Computed values

* Hf3TiN4 in P4/mmm, O substituting for N (next to 2 Hf and 4 Ti), 1 in 16: vdW-DF2 substitution energy -2.0 eV
* PtTeCl2, neutral tellurium-site vacancy in a sheet, cell size N_atoms = 32: DFT-PBEsol (remark: doubtful) electron affinity 5.1 eV
* Nb3Au2(110) in I4/mmm, t_film = 4.8 Å: HISS (remark: doubtful: it includes the strain energy of another functional's geometry) surface energy 1.8 J/m2
* Ta3V(110) in Fm-3m, t_film = 9.1 Å: DFT (LDA) work function 4.5 eV
* Rh2AgZn3 in Cmmm, neutral silver-on-zinc antisite defect (14-fold site), 24-atom supercell, elemental reference states: PET-OMAD-S (machine-learned potential) defect formation energy 1.3 eV
* Ti4MoRh11 in P4/mmm, middle dopant pair: PET-MAD-S 1.6 (machine-learned potential) interaction energy of the pair (negative for attraction) 0.062 eV
* Ga4Se3S in Cm, sheet, 2 layers: r2SCAN+D3(BJ) mean distance to the nearest neighbour 2.406 Å, height between the outermost atoms 12.80 Å, mean spacing of the layers 8.001 Å
* Au3Zn13 in Amm2: r2SCAN+SOC density of states within about 0.4 eV of the Fermi level 0.293 states/eV per atom